zirconium platinum silicide Zr3Pt4Si4 [C2/m], point defect Bi_Si (next to 6 Pt and 3 Zr), on 1 of 12 sublattice sites
functional: PET-MAD-S 1.6 (machine-learned potential)
substitutional energy: 2.95 eV

ordered Ba0.75Sr0.25 [Cmcm], neutral point defect V_Ba (next to 4 Ba and 4 Sr), supercell of 32 atoms, under strontium-rich conditions
functional: optB88-vdW
remark: doubtful: it includes the strain energy of another functional's geometry
E_f: 0.96 eV

Nb2TiC3 [C2/m], neutral Nb vacancy (site 3 of 3), 36-atom cell, from the pure elements
functional: DFT-HSE06
remark: doubtful: it includes the strain energy of another functional's geometry
E_f: 5.98 eV

CsCl-type RhIn [Pm-3m], Ru substituting for In, 1 in 16
functional: PET-OMat-S (machine-learned potential)
substitutional energy: 2.25 eV

trititanium aluminide [I4/mmm], neutral point defect B_i, periodic cell with 36 atoms
functional: DFT-r2SCAN
maximum host-atom displacement: 0.151 Å

Cd-Sn-Bi compound CdSnBi2 [I-42d], neutral point defect V_Sn, 32-atom supercell, referenced to the pure elements
functional: PET-MAD-S 1.6 (machine-learned potential)
E_f: 1.68 eV

magnesium silicide [Fm-3m], point defect Pt_Mg, on 1 of 16 sublattice sites
functional: DFT-PBEsol
remark: doubtful
substitutional energy: -0.07 eV

CoPdNi2 [P4/mmm]
functional: DFT-PBEsol
compression modulus: 223 GPa

nickel germanide Ni5Ge3 [P6_3/mcm], neutral point defect Ni_i, periodic cell with 32 atoms
functional: DFT (LDA)
density of states N(E) averaged over approximately EF ± 0.4 eV: 0.479 states/eV per atom

barium calcium cadmium arsenide BaCaCdAs2 [Cmc2_1], (0 1 0) slab, 8.8 Å thin film
functional: DFT-HSE06
ionization potential: 2.72 eV

Ba2MgF6 [I4/mmm], (100) surface, 4.0 Å film
functional: SevenNet-0 (machine-learned potential)
surface formation energy: 0.35 J m-2

rubidium selenide Rb2Se5 [C2/m], (0 1 0) slab, 12.7 Å thin film
functional: DFT-PBEsol
theoretical lowest direct bandgap: 0.779 eV